{"compound": "ferroelectric orthorhombic HfO2", "system": "Si(Hf)-Zr(Hf) pair", "method": "HSE06 hybrid DFT", "remark": "shallow levels aren't counted", "highest stable q [e]": 1, "lowest stable charge state q_min [e]": -2}
{"compound": "4H-SiC", "space_group": "P63mc", "system": "B(Si)-C(Si) pair", "method": "HSE06 hybrid DFT", "remark": "shallow levels aren't counted", "highest stable q [e]": 1, "lowest stable charge state q_min [e]": -1}